DFT results

Within r²SCAN, Li$_{4}$MgRhO$_{6}$ [C2, no. 5] is found to have a volume of 8.8 Å³ per atom. CuIn$_{3}$Sb$_{2}$Se$_{2}$ [P$\bar{4}$m2, no. 115] was studied in r²SCAN+rVV10, where its magnetic moment per atom equals 0.00 μB per atom. CsMgNpS$_{3}$ [Cmcm, no. 63] was studied in r²SCAN, where its formation energy from the elements equals -1.83 eV atom⁻¹. Within r²SCAN, LuInIr$_{2}$S$_{6}$ [R3, no. 146] is found to have a rigidity modulus of 41 GPa and an elastic modulus of 110 GPa.